First-principles data

## Pb4SSeTe2 (Pm)
LDA results
remark: doubtful: it includes the strain energy of another functional's geometry
E_form: -0.4 eV per atom

## Ca2Cd2O3S (P4/mmm, #123)
PBE results
E_form: -1.9 eV per atom

## In2HfNbSi2 (P-3m1, #164)
SevenNet-0 (machine-learned potential) results
E_form: 0.1 eV per atom

## ordered W0.25Mo0.75Se3, sheet
PBE results
remark: doubtful: it includes the strain energy of another functional's geometry
E_form: 0.0 eV per atom

## ordered CoAs0.5Sb0.5 (Cm, #8)
PET-OMat-S (machine-learned potential) results
E_form: -0.2 eV per atom

## Ti3NiSi4 (Pm, #6)
PW91 results
remark: doubtful: it includes the strain energy of another functional's geometry
E_form: -0.5 eV per atom

## ordered Ta0.25Nb0.75 (Fm-3m, #225)
PET-OMat-S (machine-learned potential) results
E_form: 0.0 eV per atom

## defect chalcopyrite CdGa2Se4
PBE results
E_form: -0.6 eV per atom

## ordered In0.5Al0.25Ga0.25N (P3m1, #156)
PBE+D3(BJ) results
remark: doubtful: it includes the strain energy of another functional's geometry
E_form: -0.4 eV per atom

## Mg4Cd3O7 (R-3m, #166)
PBEsol results
remark: doubtful: it includes the strain energy of another functional's geometry
E_form: -2.0 eV per atom

## NbMoSi4 (Cmme, #67)
optB88-vdW results
E_form: -0.3 eV per atom

## NbV3O8 (Cmmm, #65)
PBEsol results
E_form: -2.5 eV per atom

## Ge7SeTe6 (R3, #146)
PET-MAD-S 1.6 (machine-learned potential) results
E_form: -0.1 eV per atom

## K4AlTaCl12 (R-3m)
PBEsol results
E_form: -1.7 eV per atom

## ScYN2 (C2/m)
vdW-DF results
remark: doubtful: it includes the strain energy of another functional's geometry
E_form: -2.1 eV per atom

## ordered Cd0.8Hg0.2S (P3m1, #156), P3m1 ordered phase, 10% dissimilar pairs
PET-OMAD-S (machine-learned potential) results
E_form: -0.5 eV per atom

## Pb4SnS2Te3 (C2/m, #12)
r2SCAN results
remark: doubtful: it includes the strain energy of another functional's geometry
E_form: -0.5 eV per atom

## Ga2Al2Sb3As (R3m)
MACE-MPA-0 (machine-learned potential) results
E_form: -0.2 eV per atom

## ordered Hf0.25Ti0.75Si (P21/m, #11)
r2SCAN+rVV10 results
remark: doubtful: it includes the strain energy of another functional's geometry
E_form: -0.8 eV per atom

## ordered TiSi0.5Ge0.5 (Pmmm, #47)
LDA results
E_form: -0.5 eV per atom

## BaHfSb2S2 (P4mm, #99)
r2SCAN results
E_form: -1.1 eV per atom

## Cu3Au-type TaIr3
LDA results
remark: doubtful: it includes the strain energy of another functional's geometry
E_form: -0.7 eV per atom

## Pb2MgF6 (I4/mmm)
PBE results
E_form: -2.7 eV per atom

## MgCl2, sheet
LAK results
E_form: -2.2 eV per atom